Relaxed structures from a DFT study of a C vacancy near the interface of SiO2 on 4H-SiC(1-100)

They can include metastable forms and reference structures, such as a clean host or a free molecule. Learned potentials proposed many of the starting structures, and made any amorphous part.

A periodic cell (C79H4O69Si112, charge +1, net moment 1 μB), relaxed in r2SCAN:
264
Lattice="12.3112 0 0 0 10.0772 0 -0.1149 0.7693 25.09" pbc="T T T"
C 4.612 7.2 0.15
Si 7.621 5.117 0.165
Si 4.534 5.28 0.164
C 7.734 7.005 0.179
H 3.046 10.027 0.165
Si 10.774 5.09 0.312
Si 1.49 5.295 0.312
C 10.771 6.969 0.347
C 1.486 7.193 0.255
C 6.077 4.565 1.046
Si 6.106 2.693 1.129
Si 3.039 2.779 1.11
C 9.17 4.543 1.134
Si 6.181 7.747 1.061
Si 3.063 7.758 1.132
Si -0.001 2.658 1.169
Si 9.215 2.719 1.241
C 0.004 4.529 1.174
C 3.044 4.675 1.181
Si 9.216 7.512 1.21
Si 12.268 7.73 1.202
C 3.055 9.628 1.19
C 6.245 9.639 1.168
C 12.175 9.618 1.227
O 9.237 10.102 1.284
Si 1.506 0.191 2.044
Si 4.614 0.199 2.02
C 1.539 2.077 2.021
C 4.568 2.092 1.99
Si 7.656 0.26 2.13
C 7.646 2.115 2.07
C 10.772 2.112 2.108
Si 10.771 0.26 2.183
Si 3.055 5.245 2.948
Si 6.118 5.207 2.877
Si 9.192 5.178 2.944
C 3.061 7.135 2.919
C 6.157 7.107 2.856
Si 12.29 5.19 2.956
C 9.213 7.059 2.99
C 12.286 7.091 2.954
Si 1.524 2.702 3.819
Si 4.582 2.705 3.796
Si 7.66 2.714 3.847
C 1.52 4.59 3.841
C 4.594 4.594 3.803
C 7.647 4.587 3.81
C 10.743 4.585 3.834
Si 1.521 7.738 3.831
Si 4.61 7.743 3.788
Si 7.671 7.722 3.817
C 1.504 9.628 3.817
C 4.61 9.634 3.796
C 7.707 9.622 3.828
Si 10.76 2.715 3.872
Si 10.751 7.716 3.851
C 10.721 9.615 3.863
Si -0.017 0.181 4.737
Si 3.058 0.179 4.7
Si 6.133 0.184 4.709
C -0.015 2.075 4.721
C 3.055 2.074 4.694
C 6.122 2.073 4.69
C 9.209 2.081 4.729
Si 9.209 0.188 4.766
Si 1.512 5.221 5.623
Si 4.595 5.221 5.588
Si 7.663 5.226 5.598
Si 10.744 5.226 5.615
C 1.516 7.116 5.609
C 4.604 7.119 5.572
C 7.672 7.12 5.592
C 10.751 7.116 5.619
Si -0.026 2.704 6.501
Si 3.05 2.701 6.476
Si 6.129 2.701 6.469
Si 9.213 2.707 6.511
C 3.058 4.591 6.495
C 6.125 4.588 6.468
C 9.208 4.596 6.49
C 12.275 4.593 6.505
Si -0.025 7.737 6.515
Si 3.064 7.736 6.489
Si 6.137 7.74 6.481
Si 9.21 7.741 6.504
C -0.028 9.625 6.501
C 3.053 9.626 6.476
C 6.142 9.628 6.475
C 9.216 9.629 6.517
C 4.594 2.074 7.33
C 1.506 2.076 7.364
C 7.667 2.078 7.362
C 10.756 2.086 7.404
Si 1.514 10.259 7.383
Si 4.595 10.257 7.358
Si 7.674 10.262 7.387
Si 10.755 10.265 7.411
Si 6.125 5.221 8.244
C 6.147 7.114 8.247
Si 3.058 5.219 8.29
Si 9.211 5.227 8.278
Si 12.267 5.223 8.295
C -0.034 7.116 8.294
C 3.065 7.114 8.272
C 9.213 7.119 8.275
Si 1.493 2.695 9.14
Si 4.597 2.701 9.09
Si 7.666 2.705 9.137
C 7.658 4.593 9.106
C 4.601 9.613 9.123
Si 10.755 2.712 9.201
C 1.495 4.585 9.156
C 4.611 4.59 9.172
C 10.731 4.603 9.219
Si 1.518 7.739 9.163
Si 4.625 7.728 9.15
Si 7.677 7.745 9.163
Si 10.734 7.746 9.196
C 1.505 9.626 9.158
C 7.682 9.63 9.152
C 10.759 9.635 9.183
C 3.057 2.043 9.921
C 6.112 2.067 9.968
C 9.199 2.077 10.031
Si 3.064 10.224 10.017
Si 6.13 10.261 10.007
C -0.011 2.095 10.116
Si -0.02 10.268 10.095
Si 9.218 10.271 10.06
Si 1.488 5.232 10.928
Si 7.648 5.232 10.858
C 1.521 7.123 10.938
C 4.667 7.11 10.933
C 7.683 7.13 10.944
Si 4.65 5.216 10.992
Si 10.721 5.255 11.032
C 10.714 7.148 11.002
Si 3.04 2.696 11.622
Si 6.069 2.673 11.726
Si 9.211 2.683 11.809
C 3.037 4.584 11.752
C 9.123 4.559 11.786
Si 3.113 7.694 11.784
Si -0.027 7.761 11.82
Si 6.175 7.797 11.841
C 3.076 9.565 11.799
C 6.139 9.671 11.771
C 9.221 9.69 11.846
Si -0.012 2.752 11.939
C 6.208 4.546 11.867
C -0.041 4.647 11.934
Si 9.177 7.814 11.887
C -0.018 9.624 11.887
C 4.517 2.084 12.599
C 7.605 2.112 12.643
C 1.614 2.046 12.655
C 10.738 2.084 12.726
Si 1.568 10.22 12.694
Si 4.592 10.271 12.664
Si 7.649 10.323 12.687
Si 10.762 10.288 12.801
O 8.697 4.941 13.157
O 3.288 6.92 13.236
O 12.244 7.102 13.321
Si 7.154 4.445 13.537
Si 2.994 5.329 13.463
O 6.382 7.486 13.468
O 8.973 7.556 13.518
Si 0.084 5.503 13.623
H 10.669 2.474 13.752
O 7.307 2.831 13.895
O 2.123 2.518 13.956
Si 3.768 2.767 14.135
H 4.625 9.811 14.067
O 1.565 5.242 14.204
O 1.712 9.716 14.225
O 7.608 9.711 14.2
O 4.01 4.395 14.333
Si 7.653 8.081 14.347
O 10.815 9.817 14.37
O 11.376 5.077 14.797
O 6.651 5.121 14.88
O 4.201 2.063 15.497
O 2.785 7.739 15.725
Si 1.748 8.993 15.666
O 7.645 7.8 15.941
Si 11.18 9.402 15.898
O 0.226 8.507 15.964
Si 11.322 4.681 16.364
Si 6.097 5.156 16.396
O 11.005 3.094 16.462
O 5.058 6.402 16.464
O 9.946 8.675 16.616
O 11.518 0.611 16.8
Si 3.968 7.52 16.825
O 2.266 10.091 16.755
Si 4.19 2.83 16.924
O 5.479 3.776 16.969
O 2.944 3.852 17.079
O 0.438 4.933 17.131
O 10.107 5.458 17.073
O 4.608 9.016 17.103
Si 8.498 8.341 17.249
O 7.399 5.271 17.3
Si 11.69 2.03 17.47
O 0.923 2.429 17.732
Si 3.574 10.145 17.725
Si 1.525 3.933 17.826
O 4.158 1.567 17.945
Si 8.794 5.531 18.014
O 7.762 9.626 17.973
O 3.2 7.098 18.2
O 8.676 7.138 18.36
O 11.014 2.122 18.934
O 8.912 4.353 19.147
O 3.17 9.588 19.198
O 1.81 4.354 19.362
Si 3.317 8.004 19.538
Si 8.003 10.193 19.503
O 9.577 9.773 19.638
O 7.89 1.777 19.79
O 4.819 7.743 20.079
Si 8.563 3.242 20.305
O 11.68 8.168 20.406
Si 11.278 2.171 20.526
O 2.089 7.61 20.493
O 6.995 9.311 20.488
Si 10.659 9.392 20.766
Si 1.207 4.346 20.856
O 0.201 3.088 21.003
Si 6.073 8.055 21.04
O 11.515 0.662 21.084
O 9.901 2.789 21.117
O 0.383 5.738 21.066
Si 0.614 7.342 21.087
O 6.912 6.677 21.256
O 7.786 4.182 21.418
O 2.436 4.149 21.933
O 9.662 9.063 22.003
Si 7.801 5.645 22.143
O 9.232 6.461 22.334
O 5.372 8.312 22.475
O 0.65 7.868 22.606
Si 9.336 7.92 23.064
O 2.893 9.142 23.213
Si 2.744 4.508 23.475
Si 4.462 8.959 23.613
O 4.097 5.417 23.748
O 7.341 5.408 23.698
Si 1.358 8.822 23.672
O 0.537 10.265 23.683
O 5.106 10.475 23.727
O 1.46 5.42 23.906
O 7.939 8.208 23.891
O 7.829 0.865 24.012
H 10.695 5.416 23.998
O 10.604 8.185 24.062
Si 11.825 1.025 24.621
Si 6.282 1.099 24.576
Si 9.299 1.297 24.568
O 2.859 3.258 24.555
O 6.046 2.706 24.746
O 12.143 2.636 24.777
O 9.196 2.904 24.794

A periodic cell (C79H4O69Si112), relaxed in r2SCAN:
264
Lattice="12.3112 0 0 0 10.0772 0 -0.1149 0.7693 25.09" pbc="T T T"
Si 4.576 5.363 0.12
C 4.722 7.293 0.13
H 3.005 0.02 0.193
C 1.573 7.194 0.245
Si 1.511 5.311 0.314
Si 10.788 5.154 0.355
C 10.796 7.05 0.376
C 8.18 8.961 0.748
C 6.166 4.69 0.94
C 9.18 4.482 1.036
Si 12.271 2.611 1.135
Si 6.089 2.771 1.108
Si 3.024 2.859 1.125
Si 3.128 7.825 1.134
Si 6.267 8.098 1.06
C 5.919 9.898 1.145
Si 9.175 2.597 1.2
C 0.013 4.521 1.167
C 3.079 4.744 1.164
Si 0.059 7.759 1.175
C 0.007 9.626 1.217
C 3.013 9.685 1.212
Si 9.596 8.105 1.421
Si 7.497 0.182 2.031
C 1.526 2.118 2.015
C 4.532 2.231 2.019
Si 1.507 0.226 2.055
Si 4.477 0.347 2.058
C 10.723 1.993 2.059
C 7.615 2.09 2.052
Si 10.808 10.108 2.168
Si 9.211 5.223 2.85
Si 6.172 5.313 2.795
C 6.21 7.225 2.806
Si 0.003 5.202 2.939
Si 3.086 5.303 2.932
C 0.014 7.108 2.942
C 3.1 7.189 2.914
C 9.272 7.125 2.972
Si 1.528 2.736 3.807
Si 7.663 2.732 3.808
Si 10.752 2.688 3.815
Si 4.59 2.79 3.803
C 1.551 4.625 3.828
C 7.673 4.632 3.751
C 10.749 4.584 3.782
C 4.644 4.678 3.771
Si 1.551 7.778 3.824
Si 4.645 7.818 3.766
Si 7.716 7.772 3.8
C 1.527 9.667 3.84
C 4.599 9.707 3.811
C 7.687 9.659 3.809
Si 10.804 7.727 3.891
C 10.799 9.615 3.954
Si 3.067 0.224 4.719
Si 6.143 0.232 4.699
Si 9.226 0.201 4.725
C -0.009 2.1 4.707
C 3.064 2.125 4.696
C 6.128 2.125 4.685
C 9.21 2.096 4.707
Si 0.013 0.205 4.766
Si 1.538 5.248 5.607
Si 10.763 5.221 5.583
Si 4.629 5.273 5.561
Si 7.689 5.25 5.556
C 1.546 7.142 5.606
C 7.7 7.143 5.577
C 10.79 7.107 5.641
C 4.635 7.168 5.558
C 6.152 4.62 6.448
Si -0.011 2.721 6.482
Si 3.066 2.733 6.471
Si 6.147 2.732 6.456
Si 9.227 2.718 6.484
C -0.012 4.607 6.489
C 3.089 4.625 6.48
C 9.225 4.605 6.466
Si 0.009 7.753 6.52
Si 3.09 7.768 6.48
Si 6.167 7.772 6.464
Si 9.237 7.754 6.49
C 0.009 9.642 6.531
C 9.231 9.645 6.5
C 3.071 9.657 6.492
C 6.158 9.66 6.471
C 4.612 2.1 7.326
C 1.522 2.096 7.361
C 7.684 2.096 7.352
C 10.77 2.099 7.391
Si 1.538 10.277 7.398
Si 4.617 10.281 7.357
Si 7.694 10.28 7.371
Si 10.774 10.276 7.399
Si 6.15 5.241 8.224
C 6.17 7.134 8.235
Si -0.023 5.233 8.279
Si 3.083 5.238 8.274
Si 9.231 5.236 8.253
C -0.005 7.125 8.299
C 3.088 7.132 8.268
C 9.236 7.13 8.265
Si 1.512 2.706 9.132
Si 4.617 2.716 9.082
Si 7.685 2.717 9.123
C 1.518 4.596 9.146
C 7.679 4.604 9.093
Si 4.648 7.743 9.139
Si 7.7 7.757 9.147
C 4.623 9.628 9.124
C 7.702 9.643 9.144
Si 10.772 2.718 9.184
C 4.635 4.605 9.161
C 10.75 4.61 9.205
Si 1.542 7.75 9.166
Si 10.756 7.753 9.184
C 1.531 9.636 9.173
C 10.777 9.643 9.179
C 3.078 2.055 9.92
C 6.131 2.077 9.964
C 9.217 2.086 10.024
Si 3.089 10.234 10.02
Si 6.153 10.271 9.999
Si 9.237 10.279 10.049
C 0.006 2.098 10.107
Si 0 10.27 10.092
Si 7.668 5.237 10.844
Si 1.51 5.234 10.919
C 1.543 7.125 10.947
C 4.686 7.116 10.925
C 7.702 7.135 10.929
Si 4.671 5.222 10.979
Si 10.739 5.256 11.017
C 10.734 7.149 10.99
Si 3.059 2.698 11.621
Si 6.086 2.674 11.721
Si 9.229 2.684 11.8
C 3.06 4.587 11.75
C 9.139 4.561 11.782
Si 3.137 7.696 11.783
Si -0.014 7.751 11.825
Si 6.195 7.8 11.823
C 3.101 9.568 11.803
C 6.16 9.675 11.767
C 9.24 9.692 11.836
Si 0.004 2.746 11.923
C 6.227 4.548 11.857
C -0.022 4.639 11.919
Si 9.198 7.815 11.866
C 0.002 9.617 11.892
C 1.628 2.042 12.649
C 4.534 2.088 12.61
C 7.623 2.11 12.639
C 10.755 2.079 12.719
Si 1.591 10.213 12.697
Si 4.616 10.273 12.665
Si 7.67 10.32 12.682
Si 10.78 10.282 12.791
O 8.709 4.94 13.156
O 3.318 6.924 13.238
O 12.223 7.07 13.323
O 6.402 7.474 13.447
Si 7.164 4.444 13.525
Si 3.014 5.333 13.458
O 8.998 7.547 13.495
Si 0.096 5.47 13.614
H 10.69 2.472 13.743
O 7.325 2.831 13.891
O 2.124 2.522 13.952
Si 3.768 2.764 14.145
H 4.657 9.812 14.068
O 1.584 5.253 14.194
O 1.753 9.698 14.228
O 7.631 9.693 14.193
O 4.009 4.391 14.348
Si 7.676 8.061 14.321
O 10.83 9.793 14.355
O 11.419 4.952 14.785
O 6.625 5.104 14.864
O 4.157 2.051 15.518
Si 1.777 8.964 15.667
O 2.81 7.707 15.76
O 7.669 7.738 15.904
O 0.253 8.469 15.938
Si 11.2 9.352 15.874
Si 11.333 4.605 16.366
Si 6.09 5.115 16.387
O 5.064 6.366 16.501
O 10.967 3.039 16.577
O 9.979 8.595 16.582
O 11.523 0.558 16.779
O 2.281 10.055 16.769
Si 3.975 7.48 16.879
Si 4.177 2.791 16.958
O 5.469 3.736 16.965
O 10.116 5.442 16.999
O 0.441 4.868 17.138
O 2.943 3.812 17.186
Si 8.528 8.266 17.21
O 4.617 8.972 17.167
O 7.408 5.21 17.265
Si 11.68 1.937 17.531
O 0.912 2.36 17.747
Si 3.569 10.097 17.768
Si 1.495 3.866 17.882
O 7.794 9.561 17.898
O 4.168 1.516 17.969
Si 8.814 5.463 17.958
O 3.217 7.05 18.253
O 8.688 7.067 18.326
O 11.054 1.886 19.014
O 8.963 4.237 19.033
O 3.126 9.54 19.229
O 1.684 4.262 19.433
Si 7.906 10.103 19.447
Si 3.185 7.954 19.603
O 7.814 1.693 19.651
O 9.428 9.653 19.77
Si 8.496 3.139 20.171
O 6.821 9.224 20.329
O 1.832 7.574 20.379
O 4.59 7.672 20.352
Si 11.178 2.012 20.625
O 11.434 8.028 20.594
Si 1.093 4.235 20.937
Si 10.401 9.238 20.98
O 9.787 2.716 21.061
O 0.109 2.945 21.096
O 0.267 5.628 21.146
Si 5.992 8.016 21.084
O 7.607 4.082 21.169
Si 0.452 7.244 21.151
O 6.812 6.617 21.284
O 11.263 10.599 21.288
O 2.368 4.093 21.968
Si 7.698 5.458 22.03
O 9.31 8.776 22.117
O 9.169 6.19 22.241
O 0.612 7.791 22.648
O 5.569 8.472 22.573
O 2.907 8.935 23.069
Si 9.272 7.542 23.175
Si 2.734 4.531 23.484
O 7.364 0.97 23.629
O 7.278 5.042 23.56
Si 1.388 8.769 23.646
Si 4.444 9.005 23.592
O 4.071 5.485 23.713
O 0.636 10.236 23.674
O 4.746 10.617 23.702
O 1.447 5.431 23.909
H 10.758 5.551 24.019
O 10.566 8.045 24.04
O 10.308 10.711 24.131
O 8.102 7.279 24.336
Si 8.732 0.926 24.543
Si 5.966 1.258 24.479
Si 11.868 0.959 24.606
O 2.865 3.303 24.576
O 12.102 2.592 24.743
O 5.847 2.865 24.698
O 8.915 2.529 24.897
Si 7.623 5.794 24.982

A periodic cell (C79H4O69Si112, charge -2), relaxed in r2SCAN:
264
Lattice="12.3112 0 0 0 10.0772 0 -0.1149 0.7693 25.09" pbc="T T T"
Si 4.539 5.32 0.174
Si 7.68 5.259 0.218
C 4.655 7.235 0.177
H 3.048 10.044 0.197
Si 10.771 5.11 0.328
Si 1.476 5.308 0.339
C 1.528 7.201 0.28
C 7.866 7.195 0.265
C 10.834 6.959 0.368
C 6.09 4.639 1.047
Si 3.013 2.795 1.123
C 9.17 4.576 1.15
Si 6.233 7.834 1.093
Si 12.258 2.621 1.168
Si 9.164 2.722 1.165
Si 6.09 2.754 1.151
C -0.006 4.516 1.192
C 3.042 4.693 1.191
Si 3.087 7.787 1.15
Si 12.296 7.763 1.205
C 12.158 9.627 1.208
C 3.051 9.654 1.225
C 6.244 9.706 1.238
Si 9.418 7.808 1.279
Si 1.446 0.192 2.034
Si 4.62 0.233 2.048
C 10.678 2.029 2.011
C 1.513 2.084 2.034
C 4.543 2.133 2.012
Si 10.378 10.064 2.007
C 7.607 2.183 2.067
Si 7.805 0.309 2.158
Si 6.113 5.244 2.88
Si 9.182 5.21 2.929
C 3.059 7.148 2.939
C 6.154 7.14 2.882
Si 12.269 5.19 2.952
Si 3.043 5.26 2.953
C 9.206 7.077 3.009
C 12.278 7.094 2.969
Si 1.496 2.703 3.808
Si 4.562 2.724 3.801
Si 7.637 2.733 3.827
Si 10.708 2.662 3.776
C 1.507 4.595 3.848
C 4.584 4.615 3.816
C 7.635 4.61 3.822
C 10.721 4.563 3.823
Si 1.503 7.748 3.829
Si 4.606 7.768 3.796
Si 7.67 7.753 3.827
C 1.477 9.633 3.823
C 4.579 9.655 3.827
Si 10.73 7.724 3.859
C 7.644 9.634 3.902
C 10.671 9.595 3.853
Si 3.024 0.19 4.696
Si 6.109 0.194 4.724
Si 9.18 0.175 4.75
Si 12.232 0.175 4.68
C 3.03 2.086 4.705
C 6.1 2.089 4.7
C 9.18 2.075 4.72
C 12.256 2.071 4.691
Si 1.497 5.224 5.615
Si 4.583 5.235 5.588
Si 7.652 5.237 5.591
Si 10.727 5.21 5.593
C 1.505 7.119 5.621
C 4.593 7.131 5.59
C 7.659 7.127 5.615
C 10.74 7.1 5.637
Si 3.029 2.706 6.47
Si 6.113 2.708 6.461
Si 9.195 2.703 6.484
Si 12.256 2.698 6.465
C 3.045 4.598 6.503
C 6.111 4.597 6.478
C 9.193 4.591 6.493
C 12.26 4.587 6.502
Si 3.05 7.745 6.486
Si 9.201 7.742 6.503
Si 12.268 7.739 6.504
Si 6.126 7.753 6.487
C 3.03 9.633 6.486
C 6.111 9.638 6.507
C 9.197 9.63 6.533
C 12.257 9.629 6.487
C 4.574 2.081 7.337
C 1.479 2.078 7.357
C 7.651 2.08 7.364
C 10.736 2.086 7.401
Si 1.484 10.26 7.364
Si 4.572 10.261 7.363
Si 7.656 10.262 7.385
Si 10.736 10.263 7.398
Si 6.114 5.226 8.241
Si 3.045 5.223 8.284
Si 9.199 5.226 8.267
Si 12.252 5.222 8.279
C 3.055 7.118 8.28
C 6.135 7.118 8.262
C 9.201 7.118 8.286
C 12.266 7.116 8.298
Si 1.473 2.696 9.125
Si 4.582 2.704 9.086
Si 7.653 2.706 9.128
C 7.646 4.594 9.111
C 4.582 9.617 9.137
Si 10.74 2.711 9.185
C 1.48 4.586 9.155
C 4.599 4.594 9.179
C 10.719 4.602 9.218
Si 1.505 7.742 9.155
Si 4.614 7.732 9.153
Si 7.666 7.747 9.165
Si 10.723 7.746 9.19
C 1.488 9.63 9.156
C 7.667 9.632 9.164
C 10.748 9.636 9.187
C 3.038 2.047 9.92
C 6.098 2.069 9.973
C 9.186 2.077 10.032
Si 3.046 10.227 10.012
Si 6.117 10.261 10.009
C -0.026 2.098 10.115
Si -0.032 10.271 10.088
Si 9.207 10.27 10.056
Si 1.475 5.233 10.92
Si 7.64 5.231 10.856
C 1.514 7.125 10.935
C 4.659 7.112 10.944
Si 4.641 5.218 10.99
Si 10.712 5.254 11.023
C 7.674 7.13 10.953
C 10.707 7.148 11.003
Si 3.024 2.697 11.618
Si 6.059 2.675 11.725
Si 9.202 2.679 11.805
C 3.024 4.586 11.752
C 9.116 4.556 11.785
Si 3.102 7.697 11.78
Si -0.032 7.766 11.809
C 3.065 9.568 11.8
C 6.129 9.672 11.78
C 9.214 9.69 11.849
Si -0.026 2.751 11.934
C 6.2 4.548 11.874
C -0.052 4.649 11.935
Si 6.17 7.798 11.852
Si 9.171 7.812 11.886
C -0.022 9.626 11.887
C 4.504 2.088 12.601
C 7.595 2.11 12.646
C 1.601 2.045 12.658
C 10.727 2.079 12.73
Si 1.563 10.215 12.702
Si 4.581 10.274 12.663
Si 7.643 10.319 12.693
Si 10.758 10.28 12.801
O 8.695 4.936 13.158
O 3.268 6.927 13.236
O -0.058 7.115 13.311
Si 7.152 4.448 13.543
Si 2.98 5.335 13.457
O 6.386 7.49 13.48
O 8.976 7.552 13.516
Si 0.074 5.517 13.619
H 10.663 2.469 13.756
O 7.301 2.832 13.899
O 2.11 2.526 13.956
Si 3.753 2.778 14.133
H 4.61 9.819 14.068
O 1.554 5.244 14.2
O 1.738 9.701 14.231
O 7.612 9.706 14.206
O 3.999 4.405 14.326
Si 7.666 8.073 14.365
O 10.832 9.781 14.359
O 11.363 5.14 14.797
O 6.662 5.131 14.884
O 4.175 2.083 15.5
O 2.834 7.714 15.747
Si 1.787 8.963 15.671
O 7.683 7.776 15.948
O 0.266 8.46 15.943
Si 11.213 9.354 15.887
O 11.128 3.048 16.29
Si 11.345 4.654 16.347
Si 6.165 5.153 16.427
O 5.111 6.394 16.507
O 9.991 8.618 16.603
O 11.584 0.572 16.753
O 2.303 10.059 16.761
Si 4.217 2.855 16.929
O 5.531 3.757 16.937
Si 4.021 7.518 16.856
O 3.017 3.922 17.132
O 0.467 4.915 17.107
O 10.131 5.353 17.108
O 4.655 9.025 17.087
O 7.467 5.237 17.309
Si 8.551 8.28 17.282
Si 11.789 2.019 17.359
O 1.041 2.403 17.561
Si 3.62 10.149 17.72
Si 1.555 3.922 17.814
O 4.185 1.578 17.928
O 7.81 9.572 17.971
Si 8.843 5.424 18.123
O 3.264 7.13 18.242
O 8.74 7.073 18.367
O 11.146 2.216 18.795
O 8.955 4.3 19.246
O 3.251 9.617 19.203
O 1.761 4.29 19.369
Si 8.089 10.19 19.501
Si 3.397 8.041 19.585
O 9.645 9.684 19.578
O 8.04 1.734 19.768
O 4.889 7.773 20.122
Si 11.069 2.392 20.416
O 11.812 8.364 20.427
O 2.168 7.684 20.539
O 7.061 9.325 20.485
Si 8.852 3.074 20.629
Si 10.708 9.528 20.775
Si 1.13 4.41 20.86
O 11.412 0.884 21.012
O -0.001 3.282 21.02
O 0.407 5.862 20.982
Si 0.671 7.451 21.106
Si 6.154 8.098 21.087
O 6.988 6.729 21.291
O 8.095 4.33 21.506
O 2.361 4.189 21.94
O 9.737 9.163 22.013
O 8.881 2.138 22.122
Si 7.943 5.758 22.196
O 9.334 6.613 22.387
O 5.452 8.404 22.509
O 0.689 7.876 22.646
Si 9.418 8.066 23.123
O 2.937 9.08 23.194
Si 2.709 4.542 23.489
Si 4.492 8.988 23.649
Si 9.006 1.806 23.653
O 7.39 5.6 23.737
Si 1.405 8.838 23.706
O 0.671 10.306 23.692
O 4.061 5.463 23.753
O 5.018 10.532 23.81
O 1.427 5.444 23.925
O 8.017 8.329 23.943
O 10.377 0.984 24.022
H 10.697 5.391 24.028
O 7.696 0.921 24.059
O 10.696 8.244 24.101
Si 11.896 1.044 24.605
Si 6.215 1.156 24.649
O 2.849 3.291 24.56
O 9.008 3.08 24.674
O -0.086 2.656 24.769
O 5.952 2.769 24.773
